Computed values

| compound | space group | system | functional | remark | E<sub>form</sub> [eV] |
|---|---|---|---|---|---|
| WMoRuNi | Pmmm, no. 47 | neutral Ni-on-W antisite defect, 32-site supercell, all Δμ = 0 relative to the elemental phases | PET-OMat-S (machine-learned potential) | - | 0.43 |
| In2GaAl4P7 | Imm2 | neutral Al-on-In antisite, 28-atom cell, from the pure elements | HSE06 | doubtful: it includes the strain energy of another functional's geometry | -0.84 |
| Rb<sub>2</sub>LaBiS<sub>4</sub> | P2/m, no. 10 | neutral S vacancy (next to 1 Bi and 2 La), 32-site supercell, all Δμ = 0 relative to the elemental phases | r2SCAN | - | 3.57 |
| ScAu<sub>4</sub> | C2/m, no. 12 | neutral Au vacancy, 30-atom host supercell, Sc-rich regime | HSE06 | doubtful: it includes the strain energy of another functional's geometry | 0.50 |